Compound, Case, Functional, Remark, Result
hydroxylated β-Ga₂O₃(010) at a terminal OH coverage of 5.8 nm⁻² and a bridging OH coverage of 5.8 nm⁻², "Cl atom (in ClMoO2; bonded to Mo) of the adsorbed product of the step O-H* + MoO2Cl2 → O-MoO2Cl* + HCl, 0.73 nm⁻² coverage", PBEsol ΔSCF on r²SCAN+rVV10 geometries, "its lab check passed, but had no case like this; the product may have lower forms", Cl 2p3/2 core-electron binding energy (CEBE) from the adsorbate-free substrate's vacuum level on a scale anchored to one measured line 204.12 eV
amorphous HfO₂ with 6.7 F atoms/nm², "Cl atom (in ClMoO2; bonded to Mo) of reacted MoO2Cl2 (split into ClMoO2 (on Hf and O) and Cl (on Hf)), 0.84 nm⁻² coverage", r²SCAN ΔSCF on r²SCAN+rVV10 geometries, "its lab check passed, but had no case like this; one small patch, and a learned potential made the glass; the surface is metastable, as it has a lower form; other products may be lower", Cl 2p3/2 core-electron binding energy (CEBE) from the adsorbate-free substrate's vacuum level on a scale anchored to one measured line 205.37 eV
α-cristobalite SiO2(101) with 4.9 single silanols per nm², "Cl atom (bonded to B; accepting an H bond from O; one of 2 alike) of intact adsorbed BCl3, coverage 0.61 per nm²", HSE06 ΔSCF on r²SCAN+rVV10 geometries, "its lab check passed, but had no case like this", Cl 2p3/2 core-electron binding energy (CEBE) from the adsorbate-free substrate's vacuum level on a scale anchored to one measured line 205.02 eV
bare NiAl (110) substrate, "Cl atom (bonded to In) of intact adsorbed InCl3, 1.08 nm⁻² coverage", RPBE ΔSCF on r²SCAN+rVV10 geometries, "its lab check passed, but had no case like this; a charge-transfer final state, so the main line may lie higher", "E_B(Cl 2p3/2) (E_F = 0, calibrated to one experimental line) 198.11 eV"
0.25 ML O(fcc)/Ir(111)-(2×2), "Cl atom (bonded to W, and to Ir of the surface; one of 2 alike) of intact adsorbed WCl5, 0.98 nm⁻² coverage", PBEsol ΔSCF on r²SCAN+rVV10 geometries, "its lab check passed, but had no case like this; a bond of the surface opens", "E_B(Cl 2p3/2) (E_F = 0, calibrated to one experimental line) 198.38 eV"
bare Si(100) slab with p(2×2) dimer buckling, "Cl atom (bonded to Si of the surface) of the adsorbed product of the step HfCl4 → HfCl3* + Cl*, 0.85 nm⁻² coverage", r²SCAN ΔSCF on r²SCAN+rVV10 geometries, "its lab check passed, but had no case like this; the product may have lower forms", Cl 2p3/2 core-electron binding energy (CEBE) from the adsorbate-free substrate's vacuum level on a scale anchored to one measured line 204.03 eV
Ru(0001) (clean surface), "Cl atom (in Cl3Mo; bonded to Mo, and to 2 Ru of the surface) of the adsorbed product of the step MoCl4* → MoCl3* + Cl* (earlier: MoCl5 dissociates at its bond to Cl), 0.99 nm⁻² coverage", PBEsol ΔSCF on r²SCAN+rVV10 geometries, "its lab check passed, but had no case like this; the product may have lower forms", "E_B(Cl 2p3/2) (E_F = 0, calibrated to one experimental line) 198.82 eV"
amorphous Al₂O₃ with 7.2 F atoms/nm², "Cl atom (bonded to B, and to Al of the surface; Cl-B 1.88 Å, Cl-surface Al 2.59 Å) of intact adsorbed BCl3, 0.90 nm⁻² coverage", PBEsol ΔSCF on r²SCAN+rVV10 geometries, "its lab check passed, but had no case like this; one small patch, and a learned potential made the glass; the surface is metastable, as it has a lower form; partly dissociated, with a bond stretched by over 18%; at best metastable, as a reacted form is lower; a bond of the surface opens", Cl 2p3/2 core-electron binding energy (CEBE) from the adsorbate-free substrate's vacuum level on a scale anchored to one measured line 206.00 eV